Calculated properties

| Formula | Space group | Case | Method | Remark | Work function [eV] |
|---|---|---|---|---|---|
| VAu8 | #139 | (001)-oriented surface, 4.0 Å film | DFT-PBEsol | not the ground state | 5.26 |